We ran scalar-relativistic r2SCAN on the isolated neutral Al–Tc diatomic system (pair potential normalized to the Coulomb repulsion of the bare nuclei, lowest electronic state obtained) (remark: not checked against measurements) and found that its screening function Φ(R = 0.5 Å) is 0.0671, its screening function Φ(R = 0.6 Å) is 0.0452, its screening function Φ(R = 0.7 Å) is 0.0322 and its screening function Φ(R = 0.8 Å) is 0.0235.
We ran scalar-relativistic r2SCAN on the isolated neutral Ne–Os diatomic system (pair potential normalized to the Coulomb repulsion of the bare nuclei, lowest electronic state obtained) (remark: not checked against measurements; lacks spin-orbit coupling, which matters here) and found that its screening function Φ(R = 0.9 Å) is 0.0105, its screening function Φ(R = 1 Å) is 0.00742, its screening function Φ(R = 1.1 Å) is 0.00516, its screening function Φ(R = 1.2 Å) is 0.00356, its screening function Φ(R = 1.3 Å) is 0.00246 and its screening function Φ(R = 1.4 Å) is 0.00172.
When an isolated pair of neutral Li and Re atoms (lowest electronic state found, the interaction energy over the bare nuclei's repulsion) is calculated with scalar-relativistic r2SCAN (remark: not checked against measurements), the screening function Φ(R = 0.4 Å) is 0.0869, the screening function Φ(R = 0.45 Å) is 0.0701, the screening function Φ(R = 0.5 Å) is 0.0568 and the screening function Φ(R = 0.6 Å) is 0.0383.
We ran scalar-relativistic r2SCAN on the isolated neutral Sb–La diatomic system (pair potential normalized to the Coulomb repulsion of the bare nuclei, lowest electronic state obtained) (remark: not checked against measurements) and found that its screening function Φ(R = 0.8 Å) is 0.0148, its screening function Φ(R = 0.9 Å) is 0.0106, its screening function Φ(R = 1 Å) is 0.00762 and its screening function Φ(R = 1.1 Å) is 0.00558.
When an isolated pair of neutral Xe and Os atoms (lowest electronic state found, the interaction energy over the bare nuclei's repulsion) is calculated with scalar-relativistic r2SCAN (remark: not checked against measurements; lacks spin-orbit coupling, which matters here), the screening function Φ(R = 3.25 Å) is -2.99e-06.
We ran scalar-relativistic r2SCAN on an isolated pair of neutral N and Hg atoms (lowest electronic state found, the interaction energy over the bare nuclei's repulsion) (remark: not checked against measurements) and found that its screening function Φ(R = 0.2 Å) is 0.218, its screening function Φ(R = 0.25 Å) is 0.169, its screening function Φ(R = 0.3 Å) is 0.132, its screening function Φ(R = 0.35 Å) is 0.104, its screening function Φ(R = 0.4 Å) is 0.0827 and its screening function Φ(R = 0.45 Å) is 0.0670.
When the isolated neutral Os–Au diatomic system (pair potential normalized to the Coulomb repulsion of the bare nuclei, lowest electronic state obtained) is calculated with scalar-relativistic r2SCAN (remark: not checked against measurements), the screening function Φ(R = 1 Å) is 0.00374 and the screening function Φ(R = 1.1 Å) is 0.00255.
When the isolated neutral He–Zn diatomic system (pair potential normalized to the Coulomb repulsion of the bare nuclei, lowest electronic state obtained) is calculated with scalar-relativistic r2SCAN (remark: not checked against measurements), the screening function Φ(R = 0.25 Å) is 0.229, the screening function Φ(R = 0.3 Å) is 0.178, the screening function Φ(R = 0.35 Å) is 0.140, the screening function Φ(R = 0.4 Å) is 0.113, the screening function Φ(R = 0.45 Å) is 0.0928 and the screening function Φ(R = 0.5 Å) is 0.0775.
When the isolated neutral Ti–Hf diatomic system (pair potential normalized to the Coulomb repulsion of the bare nuclei, lowest electronic state obtained) is calculated with scalar-relativistic r2SCAN (remark: not checked against measurements), the screening function Φ(R = 0.3 Å) is 0.117, the screening function Φ(R = 0.35 Å) is 0.0909, the screening function Φ(R = 0.4 Å) is 0.0709, the screening function Φ(R = 0.45 Å) is 0.0554, the screening function Φ(R = 0.5 Å) is 0.0438 and the screening function Φ(R = 0.6 Å) is 0.0286.
We ran scalar-relativistic r2SCAN on an isolated pair of neutral Zr and In atoms (lowest electronic state found, the interaction energy over the bare nuclei's repulsion) (remark: not checked against measurements; r2SCAN's free Zr atom has a configuration that isn't the lowest in CCSD(T)) and found that its screening function Φ(R = 1.1 Å) is 0.00576, its screening function Φ(R = 1.2 Å) is 0.00422, its screening function Φ(R = 1.3 Å) is 0.00310, its screening function Φ(R = 1.4 Å) is 0.00228, its screening function Φ(R = 1.5 Å) is 0.00167 and its screening function Φ(R = 1.6 Å) is 0.00120.
When the isolated neutral Zr–I diatomic system (pair potential normalized to the Coulomb repulsion of the bare nuclei, lowest electronic state obtained) is calculated with scalar-relativistic r2SCAN (remark: not checked against measurements), the screening function Φ(R = 0.35 Å) is 0.0952, the screening function Φ(R = 0.4 Å) is 0.0746, the screening function Φ(R = 0.45 Å) is 0.0601, the screening function Φ(R = 0.5 Å) is 0.0497, the screening function Φ(R = 0.6 Å) is 0.0345 and the screening function Φ(R = 0.7 Å) is 0.0236.
When the isolated neutral W–Os diatomic system (pair potential normalized to the Coulomb repulsion of the bare nuclei, lowest electronic state obtained) is calculated with scalar-relativistic r2SCAN (remark: not checked against measurements), the screening function Φ(R = 0.45 Å) is 0.0412, the screening function Φ(R = 0.5 Å) is 0.0322, the screening function Φ(R = 0.6 Å) is 0.0195, the screening function Φ(R = 0.7 Å) is 0.0123, the screening function Φ(R = 0.8 Å) is 0.00795 and the screening function Φ(R = 0.9 Å) is 0.00519.
When the isolated neutral Cu–La diatomic system (pair potential normalized to the Coulomb repulsion of the bare nuclei, lowest electronic state obtained) is calculated with scalar-relativistic r2SCAN (remark: not checked against measurements), the screening function Φ(R = 0.3 Å) is 0.122, the screening function Φ(R = 0.35 Å) is 0.0961, the screening function Φ(R = 0.4 Å) is 0.0766, the screening function Φ(R = 0.45 Å) is 0.0603, the screening function Φ(R = 0.5 Å) is 0.0479 and the screening function Φ(R = 0.6 Å) is 0.0317.
We ran scalar-relativistic r2SCAN on the isolated neutral Al–In diatomic system (pair potential normalized to the Coulomb repulsion of the bare nuclei, lowest electronic state obtained) (remark: not checked against measurements) and found that its screening function Φ(R = 1.8 Å) is 0.000687, its screening function Φ(R = 2 Å) is 0.000138, its screening function Φ(R = 2.2 Å) is -0.000181 and its screening function Φ(R = 2.4 Å) is -0.000346.
When an isolated pair of neutral F and Y atoms (lowest electronic state found, the interaction energy over the bare nuclei's repulsion) is calculated with scalar-relativistic r2SCAN (remark: not checked against measurements), the screening function Φ(R = 0.15 Å) is 0.342, the screening function Φ(R = 0.2 Å) is 0.268, the screening function Φ(R = 0.25 Å) is 0.212, the screening function Φ(R = 0.3 Å) is 0.167, the screening function Φ(R = 0.35 Å) is 0.132 and the screening function Φ(R = 0.4 Å) is 0.106.
We ran scalar-relativistic r2SCAN on the isolated neutral Br–Rb diatomic system (pair potential normalized to the Coulomb repulsion of the bare nuclei, lowest electronic state obtained) (remark: not checked against measurements) and found that its screening function Φ(R = 1.3 Å) is 0.00400, its screening function Φ(R = 1.4 Å) is 0.00304, its screening function Φ(R = 1.5 Å) is 0.00230, its screening function Φ(R = 1.6 Å) is 0.00175, its screening function Φ(R = 1.8 Å) is 0.000856 and its screening function Φ(R = 2 Å) is 0.000268.
We ran scalar-relativistic r2SCAN on the isolated neutral V–Hg diatomic system (pair potential normalized to the Coulomb repulsion of the bare nuclei, lowest electronic state obtained) (remark: not checked against measurements; r2SCAN's free V atom has a configuration that isn't the lowest in CCSD(T)) and found that its screening function Φ(R = 1.6 Å) is 0.000894, its screening function Φ(R = 1.8 Å) is 0.000442, its screening function Φ(R = 2 Å) is 0.000199, its screening function Φ(R = 2.2 Å) is 7.05e-05, its screening function Φ(R = 2.4 Å) is 5.81e-07 and its screening function Φ(R = 2.6 Å) is -3.17e-05.
When the isolated neutral H–Ni diatomic system (pair potential normalized to the Coulomb repulsion of the bare nuclei, lowest electronic state obtained) is calculated with scalar-relativistic r2SCAN (remark: not checked against measurements), the screening function Φ(R = 0.6 Å) is 0.0449, the screening function Φ(R = 0.7 Å) is 0.0278, the screening function Φ(R = 0.8 Å) is 0.0159, the screening function Φ(R = 0.9 Å) is 0.00725, the screening function Φ(R = 1 Å) is 0.000951 and the screening function Φ(R = 1.1 Å) is -0.00358.
We ran scalar-relativistic r2SCAN on the isolated neutral Cd–Xe diatomic system (pair potential normalized to the Coulomb repulsion of the bare nuclei, lowest electronic state obtained) (remark: not checked against measurements) and found that its screening function Φ(R = 1.4 Å) is 0.00217, its screening function Φ(R = 1.5 Å) is 0.00161, its screening function Φ(R = 1.6 Å) is 0.00121, its screening function Φ(R = 1.8 Å) is 0.000691, its screening function Φ(R = 2 Å) is 0.000404 and its screening function Φ(R = 2.2 Å) is 0.000242.
When the isolated neutral V–Ta diatomic system (pair potential normalized to the Coulomb repulsion of the bare nuclei, lowest electronic state obtained) is calculated with scalar-relativistic r2SCAN (remark: not checked against measurements), the screening function Φ(R = 0.7 Å) is 0.0185, the screening function Φ(R = 0.8 Å) is 0.0119 and the screening function Φ(R = 0.9 Å) is 0.00769.
We ran scalar-relativistic r2SCAN on the isolated neutral Cr–Br diatomic system (pair potential normalized to the Coulomb repulsion of the bare nuclei, lowest electronic state obtained) (remark: not checked against measurements) and found that its screening function Φ(R = 2 Å) is -0.000412.
When the isolated neutral Sc–Xe diatomic system (pair potential normalized to the Coulomb repulsion of the bare nuclei, lowest electronic state obtained) is calculated with scalar-relativistic r2SCAN (remark: not checked against measurements), the screening function Φ(R = 0.25 Å) is 0.175, the screening function Φ(R = 0.3 Å) is 0.136, the screening function Φ(R = 0.35 Å) is 0.107, the screening function Φ(R = 0.4 Å) is 0.0862, the screening function Φ(R = 0.45 Å) is 0.0707 and the screening function Φ(R = 0.5 Å) is 0.0585.
When the isolated neutral Mn–Rb diatomic system (pair potential normalized to the Coulomb repulsion of the bare nuclei, lowest electronic state obtained) is calculated with scalar-relativistic r2SCAN (remark: not checked against measurements), the screening function Φ(R = 0.25 Å) is 0.180, the screening function Φ(R = 0.3 Å) is 0.143, the screening function Φ(R = 0.35 Å) is 0.112, the screening function Φ(R = 0.4 Å) is 0.0877, the screening function Φ(R = 0.45 Å) is 0.0702 and the screening function Φ(R = 0.5 Å) is 0.0574.
We ran scalar-relativistic r2SCAN on the isolated neutral B–Kr diatomic system (pair potential normalized to the Coulomb repulsion of the bare nuclei, lowest electronic state obtained) (remark: not checked against measurements) and found that its screening function Φ(R = 1.5 Å) is 0.00329, its screening function Φ(R = 1.6 Å) is 0.00244, its screening function Φ(R = 1.8 Å) is 0.00138, its screening function Φ(R = 2 Å) is 0.000786, its screening function Φ(R = 2.2 Å) is 0.000434 and its screening function Φ(R = 2.4 Å) is 0.000223.
When the isolated neutral Hf–Ir diatomic system (pair potential normalized to the Coulomb repulsion of the bare nuclei, lowest electronic state obtained) is calculated with scalar-relativistic r2SCAN (remark: not checked against measurements; lacks spin-orbit coupling, which matters here), the screening function Φ(R = 1.1 Å) is 0.00222, the screening function Φ(R = 1.2 Å) is 0.00144, the screening function Φ(R = 1.3 Å) is 0.000907, the screening function Φ(R = 1.4 Å) is 0.000542, the screening function Φ(R = 1.5 Å) is 0.000292 and the screening function Φ(R = 1.6 Å) is 0.000121.
We ran scalar-relativistic r2SCAN on the isolated neutral Ti–V diatomic system (pair potential normalized to the Coulomb repulsion of the bare nuclei, lowest electronic state obtained) (remark: not checked against measurements) and found that its screening function Φ(R = 0.2 Å) is 0.263, its screening function Φ(R = 0.25 Å) is 0.205, its screening function Φ(R = 0.3 Å) is 0.159, its screening function Φ(R = 0.35 Å) is 0.124, its screening function Φ(R = 0.4 Å) is 0.0989 and its screening function Φ(R = 0.45 Å) is 0.0803.
We ran scalar-relativistic r2SCAN on an isolated pair of neutral Ne and Zr atoms (lowest electronic state found, the interaction energy over the bare nuclei's repulsion) (remark: not checked against measurements; r2SCAN's free Zr atom has a configuration that isn't the lowest in CCSD(T)) and found that its screening function Φ(R = 0.8 Å) is 0.0225, its screening function Φ(R = 0.9 Å) is 0.0160, its screening function Φ(R = 1 Å) is 0.0116, its screening function Φ(R = 1.1 Å) is 0.00852, its screening function Φ(R = 1.2 Å) is 0.00622 and its screening function Φ(R = 1.3 Å) is 0.00448.
When an isolated pair of neutral Li and Br atoms (lowest electronic state found, the interaction energy over the bare nuclei's repulsion) is calculated with scalar-relativistic r2SCAN (remark: not checked against measurements), the screening function Φ(R = 0.1 Å) is 0.487, the screening function Φ(R = 0.125 Å) is 0.423, the screening function Φ(R = 0.15 Å) is 0.368, the screening function Φ(R = 0.2 Å) is 0.280, the screening function Φ(R = 0.25 Å) is 0.219 and the screening function Φ(R = 0.3 Å) is 0.177.
We ran scalar-relativistic r2SCAN on an isolated pair of neutral B and Ar atoms (lowest electronic state found, the interaction energy over the bare nuclei's repulsion) (remark: not checked against measurements) and found that its screening function Φ(R = 0.3 Å) is 0.223, its screening function Φ(R = 0.35 Å) is 0.181, its screening function Φ(R = 0.4 Å) is 0.149, its screening function Φ(R = 0.45 Å) is 0.124, its screening function Φ(R = 0.5 Å) is 0.106 and its screening function Φ(R = 0.6 Å) is 0.0800.
We ran scalar-relativistic r2SCAN on the isolated neutral Y–Hf diatomic system (pair potential normalized to the Coulomb repulsion of the bare nuclei, lowest electronic state obtained) (remark: not checked against measurements; lacks spin-orbit coupling, which matters here) and found that its screening function Φ(R = 1.1 Å) is 0.00379, its screening function Φ(R = 1.2 Å) is 0.00265, its screening function Φ(R = 1.3 Å) is 0.00186, its screening function Φ(R = 1.4 Å) is 0.00130, its screening function Φ(R = 1.5 Å) is 0.000887 and its screening function Φ(R = 1.6 Å) is 0.000592.
We ran scalar-relativistic r2SCAN on the isolated neutral O–Si diatomic system (pair potential normalized to the Coulomb repulsion of the bare nuclei, lowest electronic state obtained) (remark: not checked against measurements) and found that its screening function Φ(R = 0.35 Å) is 0.171, its screening function Φ(R = 0.4 Å) is 0.137, its screening function Φ(R = 0.45 Å) is 0.112, its screening function Φ(R = 0.5 Å) is 0.0924, its screening function Φ(R = 0.6 Å) is 0.0660 and its screening function Φ(R = 0.7 Å) is 0.0493.
When the isolated neutral F–Ne diatomic system (pair potential normalized to the Coulomb repulsion of the bare nuclei, lowest electronic state obtained) is calculated with scalar-relativistic r2SCAN (remark: not checked against measurements), the screening function Φ(R = 0.3 Å) is 0.222, the screening function Φ(R = 0.35 Å) is 0.179, the screening function Φ(R = 0.4 Å) is 0.144, the screening function Φ(R = 0.45 Å) is 0.115, the screening function Φ(R = 0.5 Å) is 0.0925 and the screening function Φ(R = 0.6 Å) is 0.0600.